Simulation summary

SrMgCu2 (space group P63/mmc), neutral C interstitial, 32-atom cell
functional: r²SCAN
density of states within about 0.4 eV of the Fermi energy: 0.448 states/eV per atom

NiOsAl4B4 (space group P4/m)
functional: HSE06
density of states within about 0.4 eV of the Fermi energy: 0.156 states/eV per atom